Simulation summary

ZnMgSe2 (P1) was studied in DFT (PBEsol), where its me* equals 0.14 m_0.
BeZn3TeS3 (Imm2, #44) (Cm ordering, 42% unlike pairs) was studied in LDA+U, where its volume per atom equals 18.7 Å^3/atom.